Computed values

1. Ag₂BiIF₄ (P4/mmm): HSE computed band gap 1.42 eV
2. MgCdPtO4 (P1): HSEsol computed band gap 2.67 eV
3. Cd2InGaGe2N6 (Pna21): r²SCAN computed band gap 1.23 eV
4. Hf₂GeSiO₈ (I4̄): HSE computed band gap 6.46 eV
5. Ba₃Hf₅O₁₃ (I4̄m2): HSE computed band gap 5.03 eV
6. Ba₁₈Y₁₁BiMo₆O₅₄ (P1̄): HSE computed band gap 1.20 eV
7. Y₅SnTe₄ (I4/m): r²SCAN+rVV10 computed band gap 0.00 eV
8. Gd2FeN3 (Immm): r²SCAN computed band gap 0.87 eV
9. TlPaO₃ (Pm3̄m): HSE computed band gap 4.15 eV
10. CaThGe₃O₉ (R3̄): DD-r²SCANH with spin-orbit coupling computed band gap 7.29 eV
11. α-LaB₃O₆: HSE computed band gap 7.41 eV
12. Sr2Pt(OH)2S2 (C2/m): HSE computed band gap 1.91 eV